First-principles data

crystal  space group  system  theory  result  experiment
Rh<sub>3</sub>VTaMgSb<sub>3</sub>  Cm  -  SCAN  formation enthalpy -0.69 eV atom⁻¹  -
PaSi<sub>3</sub>  Pm-3m  -  PBEsol  total magnetic moment per atom 0.00 μB per atom  -
As<sub>2</sub>Se<sub>2</sub>S  C2/m  -  HSE06  theoretical smallest direct gap 1.28 eV; theoretical E<sub>g</sub> (with SOC) 1.09 eV  As2Se2S (amorphous): optical gap 1.62 eV (298 K, photon energy where absorption coefficient is about 8 cm-1, optical transmission)
Hf<sub>2</sub>SiN<sub>4</sub>  Fd-3m  -  r2SCAN  ρ<sub>calc</sub> 9.08 g/cm^3; decomposition energy (negative if stable) 257 meV/atom; E<sub>coh</sub> per atom 6.64 eV atom⁻¹; Fermi-level density of states 0.11 per eV per atom  -
SnHg<sub>3</sub>  Pm-3m  -  r2SCAN+rVV10  ρ<sub>calc</sub> 12.35 g/cm^3; E<sub>coh</sub> per atom 1.32 eV atom⁻¹; Fermi-level density of states 0.484 per eV per atom  -
TaHfAlO<sub>6</sub>  P2<sub>1</sub>/c  -  r2SCAN  formation enthalpy -3.36 eV atom⁻¹  -
PdTbAs  P6<sub>3</sub>mc  -  r2SCAN  formation enthalpy -1.32 eV atom⁻¹  -
V<sub>3</sub>NbP<sub>4</sub>O<sub>20</sub>  C2  temperature: 300  Boltzmann equation in PET-MAD, on a structure that the potential relaxed and DFT didn't  ratio of coherences' conductivity κ<sub>C</sub> to total lattice thermal conductivity at 300 K (Boltzmann equation, machine-learned force field) 6.90 %; MLIP-BTE ratio of four-phonon to total scattering for heat-conducting modes at T = 300 K 6.3 %; Λ<sub>50</sub> at 300 K (phonon BTE, MLIP) 38.8 nm; lattice thermal conductivity along the a axis at 300 K from the Boltzmann transport equation with a machine learning interatomic potential 9.57 W m-1 K-1; MLIP-BTE κ<sub>l</sub> ∥ b at 300 K 3.11 W m-1 K-1; c-axis lattice thermal conductivity at 300 K from the Boltzmann transport equation with a machine-learned potential 8.74 W m-1 K-1  -